Compound  Space group  System  Theory  Lowest q = 0 optical phonon frequency ν<sub>opt</sub> (minus sign if imaginary) [1/cm]
Sn<sub>3</sub>Ge<sub>3</sub>N<sub>8</sub>  R3, no. 146  -  PET-OMat-S (machine-learned potential)  90.92
TlI  -  sheet, isotropic in-plane strain of +2%  DFT-LDA  19.90
YPb<sub>2</sub>TaO<sub>6</sub>  P4/mmm, no. 123  -  SevenNet-0 (machine-learned potential)  -269.1
PtLiSi  F-43m, no. 216  +3% equibiaxial strain in (001), other strain components zero  DFT (PBEsol)  228.1
GaAlSb<sub>2</sub>  P-4m2, no. 115  -  DFT (PBEsol)  55.74
rhombohedral Bi<sub>2</sub>Se<sub>3</sub>  R-3m, no. 166  -  PBE+D3  41.94
SiGeC<sub>2</sub>  P-6m2, no. 187  -1.5% (10-10) biaxial strain  rev-vdW-DF2  44.20
ReCoGe2  P21  -  PET-OMat-S (machine-learned potential)  86.92